Relaxed structures from a DFT study of Si substituting for Ti at the coincidence interface of C54 TiSi2(001) with N-terminated wurtzite AlN(000-1)

They can include metastable forms and reference structures, such as a clean host or a free molecule. Learned potentials proposed many of the starting structures, and made any amorphous part.

A slab (Al36N36Si55Ti26, net moment 1.8 μB), relaxed in r2SCAN with the first 30 atoms held:
153
Lattice="9.5153 0 0 4.7153 8.2648 0 0 0 36.82" pbc="T T F"
N 11.582 5.033 13.535
N 3.676 2.253 13.556
N 5.257 5.02 13.551
N 8.428 5.037 13.63
N 9.986 7.765 13.648
N 6.824 7.767 13.685
N 6.841 2.275 13.767
N 10.032 2.282 13.76
N 13.161 7.754 13.779
Al 3.707 0.455 14.214
Al 2.186 3.245 14.186
Al 5.184 3.232 14.203
Al 3.673 5.826 14.19
Al 6.824 5.908 14.205
Al 10.04 5.924 14.163
Al 0.548 0.425 14.349
Al 6.831 0.414 14.312
Al 8.44 3.239 14.296
Si 3.765 4.089 16.39
Si 3.748 1.201 16.672
Si 6.241 5.48 16.676
Si 10.752 5.456 16.682
Si 6.358 0.007 16.789
Ti 6.246 2.646 16.754
Ti 10.914 2.659 16.809
Si 8.569 3.918 16.786
Ti 8.534 6.824 16.816
Ti 13.298 6.858 16.801
Si 6.066 8.249 16.817
Si 8.641 1.272 16.925
Si 8.443 1.346 5.719
N 0.325 0.544 6.29
N 7.052 0.538 6.295
N 8.439 2.956 6.292
N 3.697 0.448 6.51
N 6.826 5.934 6.514
N 10.028 5.934 6.531
N 2.132 3.207 6.583
N 5.235 3.207 6.58
N 3.67 5.901 6.583
Al 8.428 5.066 6.787
Al 6.863 7.754 6.784
Al 9.967 7.756 6.785
Al 3.684 2.282 6.861
Al 5.244 5.013 6.861
Al 11.612 5.014 6.862
Al 6.702 2.353 7.026
Al 10.18 2.353 7.026
Al 13.171 7.599 7.026
N 8.421 4.952 8.759
N 6.768 7.809 8.752
N 10.051 7.814 8.759
N 6.878 2.249 8.877
N 10.002 2.249 8.877
N 3.683 2.258 8.885
N 5.258 5.021 8.887
N 11.597 5.021 8.892
N 13.169 7.804 8.876
Al 3.692 0.425 9.213
Al 6.84 5.945 9.205
Al 10.005 5.944 9.185
Al 2.108 3.19 9.279
Al 5.255 3.191 9.281
Al 3.669 5.928 9.28
Al 0.521 0.431 9.386
Al 6.87 0.431 9.384
Al 8.438 3.18 9.38
N 3.69 0.402 11.188
N 2.078 3.174 11.227
N 5.287 3.173 11.229
N 3.67 5.966 11.227
N 6.86 5.96 11.181
N 9.986 5.959 11.166
N 0.52 0.433 11.308
N 6.874 0.434 11.307
N 8.439 3.18 11.301
Al 3.683 2.248 11.636
Al 5.269 5.029 11.632
Al 11.583 5.033 11.607
Al 8.427 5.047 11.695
Al 6.841 7.765 11.739
Al 9.978 7.764 11.708
Al 6.842 2.274 11.778
Al 10.041 2.274 11.784
Al 13.173 7.759 11.793
Si 4.938 3.346 18.82
Ti 12.134 4.735 18.783
Ti 5.008 0.6 18.874
Si 2.699 2 18.879
Si 7.398 1.992 18.926
Si 9.738 3.336 18.929
Ti 7.374 4.737 18.891
Si 5.034 6.123 18.872
Si 9.794 6.13 18.889
Si 7.314 7.482 18.91
Si 12.084 7.477 18.921
Ti 9.781 0.6 19.028
Ti 2.634 0.612 21.041
Si 5.054 2.017 21.004
Si 7.347 3.345 21.048
Si 2.582 3.36 20.995
Ti 5.005 4.722 21.016
Ti 9.747 4.747 21.041
Si 7.408 6.129 21.041
Si 12.166 6.098 21.007
Si 9.704 7.48 21.032
Ti 7.403 0.594 21.054
Si 9.795 2.017 21.087
Si 4.959 7.434 21.072
Ti 3.816 2.67 23.14
Si 3.772 5.406 23.147
Si 1.422 1.277 23.181
Si 6.164 1.283 23.162
Ti 8.572 2.687 23.187
Si 6.217 4.071 23.18
Si 10.982 4.067 23.153
Si 8.537 5.425 23.171
Ti 6.186 6.795 23.18
Ti 10.942 6.808 23.158
Si 8.589 8.205 23.165
Si 13.346 8.183 23.168
Si 3.79 1.281 25.319
Si 8.59 1.252 25.262
Ti 6.19 2.663 25.307
Ti 10.964 2.682 25.295
Si 3.856 4.057 25.267
Si 8.538 4.105 25.317
Si 10.891 5.411 25.276
Ti 8.534 6.824 25.297
Ti 13.332 6.782 25.303
Si 6.198 8.185 25.313
Si 10.965 8.211 25.307
Si 6.147 5.421 25.351
Si 7.467 1.985 27.389
Si 9.739 3.417 27.415
Ti 12.068 4.673 27.413
Si 9.748 6.194 27.401
Si 12.15 7.457 27.434
Ti 5.096 0.623 27.529
Ti 9.808 0.633 27.45
Si 2.684 1.984 27.471
Si 4.904 3.305 27.466
Si 4.834 5.8 27.5
Si 7.447 7.732 27.471
Ti 7.337 4.754 27.558
Si 5.872 7.012 29.215
Si 6.044 2.319 29.431
Ti 8.071 0.521 29.474
Si 10.44 2.279 29.457
Si 8.174 3.208 29.517
Ti 10.044 4.888 29.501
Si 12.461 6.183 29.45
Si 8.221 6.62 29.481

A slab (Al36N36Si54Ti27, net moment 2.1 μB), relaxed in r2SCAN with the first 30 atoms held:
153
Lattice="9.5153 0 0 4.7153 8.2648 0 0 0 36.82" pbc="T T F"
N 11.582 5.033 13.535
N 3.676 2.253 13.556
N 5.257 5.02 13.551
N 8.428 5.037 13.63
N 9.986 7.765 13.648
N 6.824 7.767 13.685
N 6.841 2.275 13.767
N 10.032 2.282 13.76
N 13.161 7.754 13.779
Al 3.707 0.455 14.214
Al 2.186 3.245 14.186
Al 5.184 3.232 14.203
Al 3.673 5.826 14.19
Al 6.824 5.908 14.205
Al 10.04 5.924 14.163
Al 0.548 0.425 14.349
Al 6.831 0.414 14.312
Al 8.44 3.239 14.296
Si 3.765 4.089 16.39
Si 3.748 1.201 16.672
Si 6.241 5.48 16.676
Si 10.752 5.456 16.682
Si 6.358 0.007 16.789
Ti 6.246 2.646 16.754
Ti 10.914 2.659 16.809
Si 8.569 3.918 16.786
Ti 8.534 6.824 16.816
Ti 13.298 6.858 16.801
Si 6.066 8.249 16.817
Si 8.641 1.272 16.925
N 0.524 0.433 6.489
N 5.268 3.188 6.542
N 3.692 0.435 6.57
N 6.87 0.433 6.556
N 2.094 3.188 6.565
N 8.445 3.187 6.562
N 3.666 5.939 6.578
N 6.84 5.944 6.56
N 10.011 5.942 6.553
Al 10.062 2.218 6.862
Al 3.7 2.321 6.87
Al 6.806 2.298 6.884
Al 5.292 4.98 6.868
Al 11.543 5.01 6.874
Al 8.443 5.07 6.867
Al 9.999 7.719 6.886
Al 6.765 7.771 6.858
Al 13.229 7.812 6.88
N 3.671 2.241 8.841
N 6.885 2.245 8.831
N 10.004 2.273 8.833
N 5.239 5.042 8.842
N 8.411 4.985 8.84
N 11.623 5.022 8.847
N 6.836 7.787 8.83
N 10.005 7.814 8.832
N 13.149 7.775 8.828
Al 5.271 3.179 9.22
Al 10.006 5.942 9.212
Al 0.52 0.437 9.274
Al 3.689 0.427 9.322
Al 6.874 0.434 9.347
Al 2.085 3.177 9.262
Al 8.442 3.175 9.343
Al 6.84 5.948 9.264
Al 3.667 5.954 9.316
N 3.693 0.417 11.238
N 2.082 3.177 11.209
N 5.285 3.175 11.191
N 3.67 5.964 11.233
N 6.846 5.953 11.21
N 10.001 5.953 11.178
N 0.515 0.434 11.262
N 6.878 0.436 11.291
N 8.438 3.175 11.288
Al 5.265 5.02 11.649
Al 11.586 5.027 11.629
Al 3.685 2.264 11.654
Al 8.428 5.036 11.687
Al 6.823 7.772 11.735
Al 9.992 7.766 11.712
Al 6.845 2.274 11.76
Al 10.036 2.265 11.759
Al 13.178 7.772 11.78
Si 4.942 3.346 18.819
Ti 12.134 4.734 18.783
Ti 5.008 0.599 18.872
Si 2.696 1.999 18.876
Si 7.398 1.991 18.928
Si 9.735 3.331 18.93
Ti 7.374 4.736 18.892
Si 5.035 6.125 18.875
Si 9.791 6.128 18.887
Si 7.31 7.48 18.911
Si 12.084 7.475 18.919
Ti 9.78 0.597 19.029
Ti 2.627 0.615 21.038
Si 5.05 2.014 21
Si 2.575 3.358 20.997
Ti 5.003 4.718 21.015
Ti 9.746 4.747 21.037
Si 7.396 6.131 21.043
Si 12.169 6.097 21.005
Si 9.708 7.48 21.022
Ti 7.409 0.59 21.054
Si 9.798 2.015 21.095
Si 7.348 3.342 21.051
Si 4.956 7.431 21.084
Si 6.168 1.284 23.143
Ti 3.814 2.675 23.13
Si 3.772 5.412 23.148
Ti 10.935 6.79 23.145
Si 8.579 8.186 23.137
Si 1.414 1.265 23.199
Ti 8.568 2.673 23.202
Si 6.215 4.077 23.184
Si 10.98 4.065 23.162
Si 8.518 5.404 23.159
Ti 6.186 6.802 23.204
Si 13.353 8.188 23.186
Si 3.807 1.256 25.231
Si 10.958 8.192 25.241
Si 8.6 1.269 25.332
Ti 6.188 2.652 25.299
Ti 10.961 2.679 25.317
Si 3.836 4.077 25.262
Si 8.547 4.094 25.32
Si 10.869 5.418 25.3
Ti 8.525 6.808 25.274
Ti 13.332 6.784 25.317
Si 6.14 5.41 25.375
Si 6.202 8.174 25.402
Ti 5.087 0.717 27.373
Si 2.789 1.947 27.405
Si 7.462 1.962 27.44
Si 4.928 3.401 27.425
Si 9.668 3.43 27.442
Ti 12.077 4.659 27.443
Si 9.717 6.282 27.429
Si 12.074 7.437 27.366
Ti 9.79 0.709 27.544
Si 4.846 5.885 27.512
Si 7.521 7.695 27.488
Ti 7.364 4.7 27.559
Si 6.283 6.684 29.223
Si 1.587 2.72 29.267
Si 6.187 2.84 29.405
Ti 7.022 0.374 29.47
Ti 10.017 5.009 29.501
Si 12.385 6.215 29.46
Ti 8.679 2.501 29.654
Si 14.074 8.068 30.093
Si 7.445 4.808 30.234

A slab (Al36N36Si55Ti26, net moment 5 μB), relaxed in r2SCAN with the first 30 atoms held:
153
Lattice="9.5153 0 0 4.7153 8.2648 0 0 0 36.82" pbc="T T F"
N 11.582 5.033 13.535
N 3.676 2.253 13.556
N 5.257 5.02 13.551
N 8.428 5.037 13.63
N 9.986 7.765 13.648
N 6.824 7.767 13.685
N 6.841 2.275 13.767
N 10.032 2.282 13.76
N 13.161 7.754 13.779
Al 3.707 0.455 14.214
Al 2.186 3.245 14.186
Al 5.184 3.232 14.203
Al 3.673 5.826 14.19
Al 6.824 5.908 14.205
Al 10.04 5.924 14.163
Al 0.548 0.425 14.349
Al 6.831 0.414 14.312
Al 8.44 3.239 14.296
Si 3.765 4.089 16.39
Si 3.748 1.201 16.672
Si 6.241 5.48 16.676
Si 10.752 5.456 16.682
Si 6.358 0.007 16.789
Ti 6.246 2.646 16.754
Ti 10.914 2.659 16.809
Si 8.569 3.918 16.786
Ti 8.534 6.824 16.816
Ti 13.298 6.858 16.801
Si 6.066 8.249 16.817
Si 8.641 1.272 16.925
N 3.696 0.432 6.529
N 8.441 3.187 6.5
N 3.669 5.942 6.546
N 0.526 0.437 6.556
N 6.869 0.432 6.555
N 2.096 3.186 6.564
N 5.265 3.187 6.576
N 6.841 5.941 6.559
N 10.013 5.938 6.577
Al 3.643 2.225 6.866
Al 6.912 2.297 6.88
Al 10.008 2.321 6.859
Al 8.395 4.972 6.864
Al 11.655 5.005 6.869
Al 5.235 5.071 6.87
Al 13.173 7.72 6.882
Al 6.878 7.773 6.861
Al 9.947 7.809 6.881
N 6.842 2.248 8.829
N 10.021 2.239 8.833
N 3.697 2.281 8.841
N 5.267 4.997 8.842
N 8.436 5.027 8.835
N 11.573 5.024 8.845
N 6.791 7.783 8.83
N 10.029 7.77 8.83
N 13.169 7.815 8.829
Al 3.69 0.428 9.231
Al 3.666 5.951 9.218
Al 0.517 0.438 9.348
Al 6.874 0.435 9.345
Al 2.085 3.178 9.253
Al 5.274 3.177 9.316
Al 8.442 3.177 9.264
Al 6.841 5.947 9.27
Al 10.006 5.943 9.311
N 3.693 0.417 11.196
N 2.082 3.177 11.206
N 5.285 3.175 11.234
N 3.671 5.964 11.188
N 6.847 5.952 11.211
N 10.001 5.952 11.223
N 0.515 0.435 11.294
N 6.877 0.436 11.289
N 8.438 3.177 11.253
Al 11.599 5.026 11.629
Al 3.679 2.254 11.653
Al 5.259 5.029 11.65
Al 8.423 5.027 11.694
Al 6.833 7.773 11.733
Al 9.986 7.777 11.714
Al 6.856 2.273 11.764
Al 10.032 2.274 11.756
Al 13.173 7.762 11.775
Si 4.939 3.346 18.819
Ti 12.136 4.735 18.784
Ti 5.008 0.6 18.876
Si 2.696 1.999 18.876
Si 7.397 1.99 18.924
Si 9.738 3.34 18.929
Ti 7.374 4.737 18.889
Si 5.035 6.124 18.872
Si 9.794 6.128 18.89
Si 7.312 7.48 18.908
Si 12.085 7.476 18.921
Ti 9.78 0.599 19.028
Ti 2.629 0.612 21.034
Si 5.049 2.017 21.007
Si 7.349 3.344 21.044
Si 2.587 3.354 20.996
Ti 5.002 4.719 21.013
Ti 9.748 4.746 21.044
Si 7.401 6.131 21.038
Si 12.168 6.096 21.012
Si 9.706 7.479 21.03
Ti 7.401 0.596 21.053
Si 9.787 2.019 21.081
Si 4.951 7.433 21.074
Si 3.772 5.387 23.146
Si 1.421 1.29 23.175
Si 6.151 1.279 23.166
Ti 3.824 2.677 23.153
Ti 8.561 2.674 23.189
Si 10.986 4.037 23.151
Si 6.225 4.065 23.166
Si 8.52 5.417 23.163
Ti 6.176 6.792 23.183
Ti 10.94 6.796 23.158
Si 8.582 8.197 23.152
Si 13.341 8.197 23.165
Si 3.809 1.248 25.286
Si 8.533 1.257 25.326
Ti 6.171 2.678 25.327
Ti 10.947 2.664 25.327
Si 3.862 4.067 25.325
Si 8.55 4.092 25.306
Si 6.123 5.395 25.328
Si 10.914 5.36 25.262
Ti 8.533 6.819 25.292
Ti 13.325 6.792 25.26
Si 6.182 8.241 25.283
Si 10.976 8.207 25.297
Si 2.721 1.858 27.446
Si 7.389 2.088 27.436
Si 9.648 3.407 27.446
Si 9.768 6.086 27.356
Si 5.159 6.407 27.371
Si 12.057 7.196 27.366
Ti 5.064 0.505 27.542
Ti 9.777 0.728 27.511
Si 4.853 3.135 27.519
Ti 12.065 4.583 27.493
Ti 7.398 4.787 27.505
Si 7.302 7.638 27.455
Si 5.045 4.894 29.155
Si 7.726 0.15 29.261
Si 10.939 2.568 29.316
Si 8.399 6.804 29.346
Si 6.046 1.899 29.525
Ti 9.988 4.891 29.538
Ti 8.474 2.571 29.638
Si 12.422 5.992 29.663
Si 7.296 4.803 30.169

A slab (Al36N36Si54Ti27, net moment 6.6 μB), relaxed in r2SCAN with the first 30 atoms held:
153
Lattice="9.5153 0 0 4.7153 8.2648 0 0 0 36.82" pbc="T T F"
N 11.582 5.033 13.535
N 3.676 2.253 13.556
N 5.257 5.02 13.551
N 8.428 5.037 13.63
N 9.986 7.765 13.648
N 6.824 7.767 13.685
N 6.841 2.275 13.767
N 10.032 2.282 13.76
N 13.161 7.754 13.779
Al 3.707 0.455 14.214
Al 2.186 3.245 14.186
Al 5.184 3.232 14.203
Al 3.673 5.826 14.19
Al 6.824 5.908 14.205
Al 10.04 5.924 14.163
Al 0.548 0.425 14.349
Al 6.831 0.414 14.312
Al 8.44 3.239 14.296
Si 3.765 4.089 16.39
Si 3.748 1.201 16.672
Si 6.241 5.48 16.676
Si 10.752 5.456 16.682
Si 6.358 0.007 16.789
Ti 6.246 2.646 16.754
Ti 10.914 2.659 16.809
Si 8.569 3.918 16.786
Ti 8.534 6.824 16.816
Ti 13.298 6.858 16.801
Si 6.066 8.249 16.817
Si 8.641 1.272 16.925
N 3.696 0.433 6.528
N 8.441 3.187 6.499
N 3.668 5.942 6.545
N 0.526 0.437 6.555
N 6.869 0.432 6.555
N 2.096 3.186 6.565
N 5.265 3.186 6.576
N 6.841 5.941 6.559
N 10.014 5.939 6.577
Al 3.641 2.226 6.864
Al 6.913 2.297 6.88
Al 10.009 2.323 6.858
Al 8.399 4.97 6.865
Al 11.655 5.003 6.868
Al 5.231 5.069 6.872
Al 13.172 7.72 6.882
Al 6.877 7.777 6.863
Al 9.947 7.81 6.881
N 6.842 2.248 8.828
N 10.02 2.238 8.833
N 3.699 2.28 8.842
N 5.269 4.998 8.841
N 8.434 5.029 8.834
N 11.573 5.026 8.845
N 6.791 7.781 8.829
N 10.029 7.77 8.83
N 13.168 7.814 8.829
Al 3.691 0.428 9.231
Al 2.085 3.178 9.247
Al 3.665 5.951 9.218
Al 0.516 0.437 9.348
Al 6.874 0.435 9.345
Al 5.275 3.176 9.316
Al 8.442 3.177 9.264
Al 6.841 5.947 9.277
Al 10.006 5.944 9.311
N 3.692 0.416 11.195
N 2.082 3.177 11.203
N 5.286 3.175 11.234
N 3.672 5.963 11.188
N 6.847 5.952 11.214
N 10 5.952 11.223
N 0.515 0.434 11.293
N 6.877 0.437 11.289
N 8.437 3.177 11.252
Al 11.599 5.025 11.628
Al 3.678 2.255 11.652
Al 5.258 5.029 11.651
Al 8.423 5.026 11.695
Al 6.833 7.773 11.734
Al 9.986 7.777 11.714
Al 6.856 2.273 11.764
Al 10.033 2.275 11.755
Al 13.173 7.762 11.775
Si 4.94 3.346 18.816
Ti 12.134 4.733 18.784
Ti 5.008 0.599 18.875
Si 2.696 1.999 18.877
Si 7.398 1.99 18.924
Si 9.736 3.336 18.93
Ti 7.373 4.736 18.889
Si 5.034 6.124 18.87
Si 9.793 6.127 18.889
Si 7.312 7.481 18.907
Si 12.087 7.476 18.919
Ti 9.78 0.599 19.029
Ti 2.629 0.611 21.034
Ti 7.405 0.593 21.05
Si 5.047 2.015 21.006
Si 7.351 3.341 21.044
Si 2.586 3.355 20.998
Ti 5.004 4.719 21.008
Ti 9.748 4.747 21.044
Si 7.403 6.129 21.039
Si 12.168 6.094 21.009
Si 9.706 7.48 21.027
Si 9.789 2.019 21.087
Si 4.955 7.433 21.076
Si 3.776 5.397 23.14
Ti 10.939 6.796 23.15
Si 8.579 8.193 23.148
Si 1.423 1.282 23.179
Si 6.158 1.275 23.154
Ti 3.821 2.678 23.151
Ti 8.56 2.674 23.198
Si 10.982 4.043 23.157
Si 6.226 4.07 23.157
Si 8.521 5.414 23.169
Ti 6.181 6.791 23.185
Si 13.344 8.191 23.168
Si 3.827 1.256 25.272
Si 8.549 1.263 25.332
Ti 6.187 2.671 25.293
Ti 10.953 2.664 25.316
Si 3.863 4.077 25.304
Si 8.551 4.093 25.328
Si 6.144 5.384 25.334
Si 10.902 5.375 25.267
Ti 8.537 6.822 25.3
Ti 13.328 6.792 25.277
Si 6.19 8.23 25.297
Si 10.972 8.2 25.274
Si 2.716 1.835 27.433
Si 7.404 2.082 27.429
Si 9.687 3.396 27.448
Si 9.757 6.105 27.361
Si 5.163 6.354 27.372
Si 12.059 7.238 27.395
Ti 5.087 0.541 27.471
Ti 9.776 0.699 27.511
Si 4.839 3.14 27.462
Ti 12.079 4.631 27.467
Si 7.309 7.622 27.488
Ti 7.373 4.748 27.574
Si 4.938 4.872 29.179
Si 7.416 0.335 29.258
Si 1.545 2.628 29.324
Si 8.327 6.723 29.403
Ti 10.053 4.924 29.535
Ti 6.012 2.58 29.637
Ti 8.595 2.564 29.613
Si 12.43 6.101 29.638
Si 7.444 4.685 30.259

A slab (Al36N36Si55Ti26, net moment 5 μB), relaxed in r2SCAN with the first 30 atoms held:
153
Lattice="9.5153 0 0 4.7153 8.2648 0 0 0 36.82" pbc="T T F"
N 11.582 5.033 13.535
N 3.676 2.253 13.556
N 5.257 5.02 13.551
N 8.428 5.037 13.63
N 9.986 7.765 13.648
N 6.824 7.767 13.685
N 6.841 2.275 13.767
N 10.032 2.282 13.76
N 13.161 7.754 13.779
Al 3.707 0.455 14.214
Al 2.186 3.245 14.186
Al 5.184 3.232 14.203
Al 3.673 5.826 14.19
Al 6.824 5.908 14.205
Al 10.04 5.924 14.163
Al 0.548 0.425 14.349
Al 6.831 0.414 14.312
Al 8.44 3.239 14.296
Si 3.765 4.089 16.39
Si 3.748 1.201 16.672
Si 6.241 5.48 16.676
Si 10.752 5.456 16.682
Si 6.358 0.007 16.789
Ti 6.246 2.646 16.754
Ti 10.914 2.659 16.809
Si 8.569 3.918 16.786
Ti 8.534 6.824 16.816
Ti 13.298 6.858 16.801
Si 6.066 8.249 16.817
Si 8.641 1.272 16.925
N 3.696 0.432 6.529
N 8.441 3.187 6.5
N 3.669 5.942 6.546
N 0.526 0.437 6.556
N 6.869 0.432 6.555
N 2.096 3.186 6.564
N 5.265 3.187 6.576
N 6.841 5.941 6.559
N 10.013 5.938 6.577
Al 3.642 2.225 6.866
Al 6.912 2.297 6.88
Al 10.008 2.321 6.859
Al 8.395 4.972 6.864
Al 11.655 5.005 6.869
Al 5.234 5.071 6.87
Al 13.173 7.72 6.882
Al 6.878 7.773 6.862
Al 9.947 7.809 6.881
N 6.842 2.248 8.828
N 10.021 2.239 8.833
N 3.698 2.281 8.841
N 5.267 4.997 8.842
N 8.436 5.028 8.835
N 11.573 5.024 8.845
N 6.791 7.783 8.83
N 10.029 7.77 8.83
N 13.168 7.815 8.829
Al 3.69 0.428 9.231
Al 3.666 5.951 9.218
Al 0.517 0.438 9.348
Al 6.874 0.435 9.345
Al 2.085 3.178 9.252
Al 5.274 3.177 9.316
Al 8.442 3.177 9.264
Al 6.841 5.947 9.271
Al 10.006 5.944 9.311
N 3.693 0.416 11.196
N 2.082 3.177 11.205
N 5.285 3.175 11.234
N 3.671 5.964 11.188
N 6.847 5.952 11.211
N 10.001 5.952 11.223
N 0.515 0.435 11.294
N 6.877 0.437 11.29
N 8.438 3.177 11.253
Al 11.599 5.026 11.629
Al 3.679 2.254 11.653
Al 5.259 5.029 11.65
Al 8.423 5.027 11.694
Al 6.833 7.773 11.733
Al 9.986 7.777 11.714
Al 6.856 2.273 11.764
Al 10.032 2.275 11.756
Al 13.173 7.762 11.775
Si 4.941 3.345 18.82
Ti 12.135 4.734 18.785
Ti 5.009 0.599 18.874
Si 2.697 1.998 18.876
Si 7.398 1.989 18.927
Si 9.736 3.332 18.928
Ti 7.375 4.737 18.89
Si 5.036 6.125 18.872
Si 9.792 6.128 18.888
Si 7.31 7.481 18.91
Si 12.083 7.475 18.921
Ti 9.779 0.596 19.028
Ti 2.633 0.611 21.038
Si 5.052 2.016 21.003
Si 7.347 3.343 21.045
Si 2.579 3.357 21.001
Ti 5.001 4.721 21.013
Ti 9.747 4.745 21.037
Si 7.397 6.133 21.041
Si 12.164 6.099 21.008
Si 9.709 7.478 21.028
Ti 7.409 0.592 21.055
Si 9.803 2.014 21.088
Si 4.959 7.431 21.083
Si 6.17 1.275 23.149
Ti 3.818 2.674 23.141
Si 3.774 5.421 23.149
Si 8.582 8.188 23.148
Si 1.422 1.262 23.186
Ti 8.571 2.671 23.188
Si 6.212 4.077 23.17
Si 10.981 4.073 23.159
Si 8.525 5.412 23.157
Ti 6.188 6.8 23.202
Ti 10.935 6.794 23.159
Si 13.348 8.178 23.181
Si 3.817 1.255 25.263
Si 8.619 1.254 25.295
Ti 6.176 2.662 25.277
Ti 10.975 2.673 25.289
Si 3.829 4.09 25.259
Si 8.538 4.096 25.283
Si 10.872 5.424 25.321
Ti 8.533 6.808 25.283
Ti 13.339 6.784 25.324
Si 10.953 8.204 25.274
Si 6.152 5.397 25.364
Si 6.202 8.18 25.383
Si 7.447 1.942 27.335
Si 9.764 3.452 27.349
Ti 5.096 0.7 27.445
Si 2.74 1.951 27.416
Si 4.884 3.407 27.412
Si 12.102 7.472 27.39
Ti 9.752 0.663 27.538
Ti 12.074 4.669 27.455
Si 4.938 5.933 27.525
Si 9.715 6.229 27.453
Si 7.49 7.693 27.462
Ti 7.388 4.65 27.555
Si 6.14 2.733 29.328
Si 1.646 2.751 29.344
Si 6.641 6.487 29.273
Si 8.758 2.543 29.403
Ti 7.344 0.521 29.51
Ti 9.79 4.858 29.511
Si 11.853 6.295 29.468
Si 4.532 7.319 29.6
Si 7.401 4.457 30.358

A slab (Al36N36Si55Ti26, net moment 5 μB), relaxed in r2SCAN with the first 30 atoms held:
153
Lattice="9.5153 0 0 4.7153 8.2648 0 0 0 36.82" pbc="T T F"
N 11.582 5.033 13.535
N 3.676 2.253 13.556
N 5.257 5.02 13.551
N 8.428 5.037 13.63
N 9.986 7.765 13.648
N 6.824 7.767 13.685
N 6.841 2.275 13.767
N 10.032 2.282 13.76
N 13.161 7.754 13.779
Al 3.707 0.455 14.214
Al 2.186 3.245 14.186
Al 5.184 3.232 14.203
Al 3.673 5.826 14.19
Al 6.824 5.908 14.205
Al 10.04 5.924 14.163
Al 0.548 0.425 14.349
Al 6.831 0.414 14.312
Al 8.44 3.239 14.296
Si 3.765 4.089 16.39
Si 3.748 1.201 16.672
Si 6.241 5.48 16.676
Si 10.752 5.456 16.682
Si 6.358 0.007 16.789
Ti 6.246 2.646 16.754
Ti 10.914 2.659 16.809
Si 8.569 3.918 16.786
Ti 8.534 6.824 16.816
Ti 13.298 6.858 16.801
Si 6.066 8.249 16.817
Si 8.641 1.272 16.925
N 3.696 0.432 6.529
N 8.441 3.187 6.5
N 3.669 5.942 6.546
N 0.526 0.437 6.556
N 6.869 0.432 6.555
N 2.096 3.186 6.564
N 5.265 3.187 6.576
N 6.841 5.941 6.559
N 10.013 5.939 6.577
Al 3.643 2.225 6.866
Al 6.912 2.297 6.88
Al 10.008 2.321 6.859
Al 8.395 4.972 6.864
Al 11.655 5.005 6.869
Al 5.234 5.071 6.87
Al 13.173 7.72 6.882
Al 6.877 7.773 6.861
Al 9.947 7.809 6.881
N 6.842 2.248 8.828
N 10.021 2.239 8.833
N 3.698 2.281 8.841
N 5.267 4.997 8.842
N 8.436 5.028 8.835
N 11.573 5.024 8.845
N 6.791 7.783 8.83
N 10.029 7.77 8.83
N 13.168 7.815 8.829
Al 3.69 0.428 9.231
Al 3.666 5.951 9.218
Al 0.517 0.438 9.348
Al 6.874 0.435 9.345
Al 2.085 3.178 9.252
Al 5.274 3.177 9.316
Al 8.442 3.177 9.264
Al 6.841 5.947 9.271
Al 10.006 5.944 9.311
N 3.693 0.416 11.196
N 2.082 3.177 11.205
N 5.286 3.175 11.234
N 3.671 5.964 11.188
N 6.847 5.952 11.211
N 10.001 5.952 11.223
N 0.515 0.435 11.294
N 6.877 0.437 11.289
N 8.438 3.177 11.253
Al 11.599 5.026 11.629
Al 3.679 2.254 11.653
Al 5.259 5.029 11.65
Al 8.423 5.027 11.694
Al 6.833 7.773 11.733
Al 9.986 7.777 11.714
Al 6.856 2.273 11.765
Al 10.032 2.275 11.756
Al 13.173 7.762 11.775
Si 4.941 3.346 18.818
Ti 12.135 4.734 18.786
Ti 5.007 0.599 18.873
Si 2.698 1.999 18.878
Si 7.397 1.987 18.925
Si 9.739 3.336 18.928
Ti 7.374 4.738 18.891
Si 5.034 6.127 18.872
Si 9.793 6.13 18.89
Si 7.31 7.482 18.909
Si 12.084 7.476 18.922
Ti 9.781 0.599 19.026
Ti 2.632 0.614 21.039
Si 5.046 2.02 21.004
Si 7.355 3.342 21.041
Si 2.583 3.356 21
Ti 5.005 4.721 21.009
Ti 9.75 4.745 21.041
Si 7.405 6.13 21.04
Si 12.164 6.099 21.009
Si 9.701 7.482 21.035
Ti 7.404 0.595 21.057
Si 9.793 2.019 21.084
Si 4.955 7.431 21.073
Si 3.778 5.407 23.144
Si 1.408 1.272 23.181
Si 6.156 1.299 23.153
Ti 3.804 2.666 23.153
Ti 8.578 2.674 23.19
Si 6.211 4.049 23.162
Si 10.99 4.058 23.166
Si 8.53 5.405 23.159
Ti 6.188 6.802 23.184
Ti 10.934 6.801 23.159
Si 8.588 8.218 23.155
Si 13.349 8.184 23.17
Si 8.6 1.246 25.306
Si 3.773 1.272 25.328
Ti 6.204 2.675 25.325
Ti 10.98 2.66 25.33
Si 3.826 4.091 25.283
Si 8.616 4.081 25.327
Si 6.162 5.36 25.28
Si 10.888 5.396 25.297
Ti 8.537 6.808 25.26
Ti 13.329 6.782 25.292
Si 6.224 8.205 25.332
Si 10.95 8.244 25.263
Si 7.502 1.93 27.447
Si 9.759 3.249 27.437
Si 4.911 3.48 27.443
Si 9.809 6.409 27.365
Si 7.19 7.192 27.375
Si 12.096 7.516 27.359
Ti 9.752 0.549 27.506
Ti 5.085 0.755 27.494
Si 2.78 2.204 27.523
Ti 7.371 4.609 27.511
Ti 12.085 4.833 27.544
Si 5.045 5.966 27.456
Si 2.589 0.442 29.156
Si 6.209 2.771 29.313
Si 9.417 5.194 29.261
Si 3.951 6.801 29.349
Ti 7.162 0.449 29.541
Si 11.1 3.444 29.526
Ti 8.673 2.773 29.64
Si 9.444 7.616 29.668
Si 0.338 0.544 30.168
